Calculated properties

harmonic transition-state theory on RPBE//rev-vdW-DF2 run on surface reaction Ru(CH2CHCHCH2)(CO)3(ads) → Ru(CH2CHCHCH2)(CO)2(ads) + CO(ads) on CH2CHCHCH2-covered Ru(0001) (1.9 CH2CHCHCH2 per nm²), slab cell with a surface area of 1.59 nm² (remark: may be too fast, as any rise to the separated fragments isn't counted) finished: log10 of the reaction probability per collision from the gas (300 °C, if the layer doesn't block it) = 0.0